LAK on r²SCAN geometries gives a Zn atom (bonded to 4 O at 1.93 to 2.00 Å) in low-density amorphous InGaZnO$_{4}$ (5.24 g/cm³) (no defects, quench #2) (remark: such values missed their lab check; a learned potential made the glass) a quadrupole coupling C_Q of ⁶⁷Zn of 26.1 MHz.